Computed values

crystal  symmetry  theory  remark  result
B4C  P2_1/m  r2SCAN+rVV10  -  volume 7.2 Å³ per atom
Mg(0001) bonded to MgF2(110)  -  r2SCAN+rVV10  -  spacing 2.02 Å
Fm-3m Al(111) on P63mc InN(0001)B, fit 4  -  r2SCAN+rVV10  this method failed a lab check: work of separation  work of separation 2.86 J/m²
Ca2Mn2ZnAs2O2  I4/mmm  DFT-r2SCAN  -  formation energy -1.57 eV per atom
monoclinic Ga2O3(100) with a cubic SrS(100) overlayer  -  r2SCAN+rVV10  -  work of separation 0.514 J/m²; shortest distance across 2.58 Å; interface dipole -0.833 eV
P63/mmc Tl(0001) on P63mc AlN(10-10), fit 3  -  r2SCAN+rVV10  -  shortest distance across 2.49 Å; interface dipole -0.642 eV
cubic Si(100)/C54 RuAl2(001) heterointerface  -  r2SCAN+rVV10 with HSE06 band edges  -  valence offset (film less substrate) -0.736 eV; conduction offset (film less substrate) -0.214 eV
BeGeN2  P3m1  r2SCAN+rVV10  -  density 5.36 g/cm³; energy above competing phases 351 meV/atom; cohesive energy 4.84 eV/atom
P63/mmc BN(0001) on F-43m GaN(110)  -  r2SCAN+rVV10  -  work of separation 0.569 J/m²; shortest distance across 1.62 Å; interface dipole -0.155 eV
tetragonal BaSrTi2O6(100) [perovskite (110)] with an orthorhombic perovskite NaMgF3(001) overlayer  -  r2SCAN+rVV10  -  work of separation 1.97 J/m²; shortest distance across 2.01 Å; interface dipole -0.0165 eV
orthorhombic NiSi(011) with a rhombohedral Bi(01-12) overlayer  -  r2SCAN+rVV10  -  work of separation 1.27 J/m²; shortest distance across 2.68 Å; contact potential -0.690 eV
orthorhombic SrSi6N8(110) with a tetragonal Zr3GeO8(101) overlayer  -  r2SCAN+rVV10  -  shortest distance across 1.67 Å
cubic NaCl(100) with a hexagonal NiSb(10-11) overlayer, fit 2  -  r2SCAN+rVV10  this method failed a lab check: work of separation  work of separation 0.550 J/m²
bilayer Ti2PTe2  -  r2SCAN+rVV10  -  normal stiffness 47.8 GPa/nm; shear stiffness 15.6 GPa/nm; gap between the layers' outermost nuclei 3.43 Å
single-layer PdSe2 contacted by TaS2  -  r2SCAN+rVV10  -  unrelaxed work of separation 0.316 J/m²; spacing 3.01 Å; work function of the contact 6.12 eV; change of vacuum level on adding the sheet -0.583 eV
single-layer ZrSe2 contacted by Cu(111)  -  r2SCAN+rVV10 with HSE06 band edges  this method failed a lab check: a barrier's change between two contacts, against spectra  electron barrier 0.222 eV; hole barrier 0.820 eV